Simulation summary

r2SCAN run on AlB2P3 [P3m1], -1.5% uniaxial strain along [0001] finished: E(ε) − E(0) = 3.424 meV/atom, uniaxial stress (tension positive) = -4.969 GPa